Calculated properties

In2SeS, sheet by PBE (remark: doubtful) -> ionisation energy 6.25 eV